DFT results

formula; space group; case; method; result; measured
FeIr5; Cmmm; neutral Ir vacancy (site 1 of 3), 48-atom cell, Ir-rich; DFT-PBEsol; energy of formation 2.38 eV; -
Co2PdSc3; #123; (110) surface, 6.7 Å thin film; SevenNet-0 (machine-learned potential); surface energy 1.32 J/m²; -
Ga2Mg3Pd3; #63; (001) surface, 13.1 Å thin film; HSE03; calculated band gap 0.00 eV; -
YCuAl; P-62m; -; DFT-r2SCAN; volume per atom 19.0 Å^3/atom; -
Ag2AuGaF6; C2/m; (010) surface, 12.8 Å film; HISS; calculated direct band gap 3.975 eV; -
YAlCO; P63mc; Si substituting for C, 1 in 8; DFT-PBEsol; substitutional energy 1.36 eV; -
GeLa2Pt2Si3; #38; -; PET-OMat-S (machine-learned potential); formation energy from the elements -1.05 eV/atom; -
SnSiGe4C2; Pm; -; PET-OMat-S (machine-learned potential); volume per atom 17.1 Å^3/atom; -
Zr4GaSi; I422; neutral Zr vacancy, 24-atom cell; DFT-HSE06; DOS near E_F (about ±0.4 eV) 0.680 states/eV per atom; -
Rh6Mg4InGa; I4/mmm; -; HSEsol; "DOS near E_F (about ±0.4 eV) 0.288 states/eV per atom; ΔE_mix vs. P4/mmm Rh3Mg2In and P4/mmm Rh3Mg2Ga 18.17 meV atom⁻¹"; -
Heusler Co2SnTi; -; -; DFT (LDA); net spin moment 0.39 Bohr magnetons per atom; saturation moment per atom = 0.49 μB (full Heusler)
Ta2W3; R-3m; (10-11) surface, 15.0 Å film; vdW-DF-cx; DOS near E_F (about ±0.2 eV) 0.642 states/eV per atom; -